Calculated properties

With revPBE, we obtain for a two-dimensional (2D) nanosheet of platinum diselenide (PtSe₂) (both in-plane lattice constants changed by +4.8%) an ionization energy of 5.66 eV. With DFT-HSE06, we obtain for a two-dimensional (2D) nanosheet of copper(I) iodide (CuI) an ionization energy of 5.50 eV. With optB88-vdW, we obtain for a two-dimensional (2D) nanosheet of ordered WS₁.₅Se₀.₅ (both in-plane lattice constants changed by +2%) (remark: doubtful) an ionization energy of 5.95 eV. Calculations on a sheet of InSbSTe2 with DFT-PBE (remark: doubtful) yield an ionization energy of 4.64 eV. With DFT-PBE, we obtain for a sheet of ZrSnS4 an ionization energy of 6.47 eV. With DFT-HSE06, we obtain for a two-dimensional (2D) nanosheet of ordered Sn₀.₅Ge₀.₅S₀.₅Se₁.₅ (remark: doubtful) an ionization energy of 6.31 eV. With RPBE, we obtain for a two-dimensional (2D) nanosheet of Bi₃SbTe₆ an ionization energy of 5.20 eV. With HSE06@PBE, we obtain for a two-dimensional (2D) nanosheet of ordered InSe₀.₅S₀.₅ (remark: doubtful) an ionization energy of 6.71 eV. Calculations on a two-dimensional (2D) nanosheet of ordered SbBrCl₀.₅I₁.₅ with MS2 (remark: doubtful) yield an ionization energy of 6.56 eV. With PBE+D2, we obtain for a two-dimensional (2D) nanosheet of indium monotelluride (InTe) an ionization energy of 5.43 eV. With DFT-r2SCAN, we obtain for a sheet of InSbTe3 (-1.5% biaxial strain in its plane) an ionization energy of 5.08 eV. Calculations on a two-dimensional (2D) nanosheet of tungsten disulfide (WS₂) (uniaxial ε = +1.5% along the shortest lattice translation) with rSCAN yield an ionization energy of 5.94 eV. Calculations on a two-dimensional (2D) nanosheet of ordered HfS₀.₇₅Te₀.₇₅Se₀.₅ (both in-plane lattice constants changed by +2%) with DFT-HSE06 yield an ionization energy of 5.30 eV. With DFT-r2SCAN, we obtain for a two-dimensional (2D) nanosheet of scandium(III) telluride (Sc₂Te₃) (uniaxial ε = +2% along the shortest lattice translation) an ionization energy of 5.69 eV. Calculations on a sheet of GaSbBr6 (+3% biaxial strain in its plane) with HSE06@PBE yield an ionization energy of 7.37 eV. Calculations on a sheet of GaS with DFT-HSE06 yield an ionization energy of 6.86 eV.